DFT results

tetragonal La16MgCu15Sb32 (I-42m) by r²SCAN+rVV10 -> E_f -0.9 eV/atom